Q: What does PBEsol give for copper iron tin sulphide (Fmm2, No. 42) (+1% uniaxial strain along [100])?
A: The a-axis length is 7.679 Å, the lattice parameter b is 7.610 Å, the unit-cell edge length c is 10.45 Å, the calculated density is 4.677 g/cm3, the mean distance to the closest neighbouring atom is 2.281 Å and the distance from iron to the closest atom in its first coordination shell is 2.245 Å.
When unstrained Cu2FeSnS4 (stannite, I-42m) is measured, the density is 4.4 g/cm³ (mineral specific gravity).

Q: What does PBE give for Sr2HfRuO6 (I4/m) (+1.2% uniaxial strain along [110])?
A: The average volume per atom is 13.2 Å^3/atom.

Q: What does PBEsol give for Nb1 O8 Ta2 V1 (Imm2, No. 44)?
A: The average volume per atom is 11.3 Å^3/atom.

Q: What does PET-OMAD-S (machine-learned potential) give for InCN2 (P63/mmc)?
A: The enthalpy of formation is 0.18 eV per atom.

Q: What does PBEsol give for Fe6SnPb2Si3 (P3m1)?
A: The DOS within ~0.4 eV of E_F is 0.976 states/eV per atom, the spin polarization near the Fermi level is -53.73 % and the largest single-site spin moment (m_max) is 1.240 Bohr magnetons.

Task: estimate the PBE result for Cl12 Cs3 Pt2 Rb1 (P-4m2, No. 115) (+4.5% shear strain between [001] and [100]).
Answer: wavenumber of the lowest-lying optical phonon at the Brillouin zone centre (negative if imaginary) 29.66 cm⁻¹, mean electronic dielectric constant ε_∞ 2.947 and n_avg (long-wavelength limit, mean over directions) 1.717

Task: estimate the optB88-vdW result for NbP (I41md).
Answer: average volume per atom 16.2 Å^3/atom

Task: estimate the PBE+U result for ilmenite CoMnO3.
Answer: average volume per atom 10.0 Å^3/atom